DFT results

Crystal & System & Theory & Remark & O 1s core-level binding energy (CLBE, from the surface's pre-adsorption vacuum level, aligned to one measured peak) [eV] & EB(O 1s) − EB(substrate O 1s) [eV] & ΔBE_initial(O 1s) vs. substrate peak [eV] & O 1s final-state shift vs. the substrate line [eV] \\
\hline
silanol-terminated SiO2 (α-cristobalite, (101) face) with 4.9 single ≡Si–OH sites per nm² & O atom (in Cl2HMoOS; bonded to Mo) of the adsorbed product of the step O-MoOCl3* + H2S → O-MoOCl2(SH)* + HCl (earlier: MoOCl4 binds at O-H and loses Cl as HCl), adsorbate coverage of 0.61 per nm² & r2SCAN ΔSCF on r2SCAN+rVV10 geometries & its lab check passed, but had no case like this; the product may have lower forms & 537.91 & -0.07 & 1.78 & -1.85 \\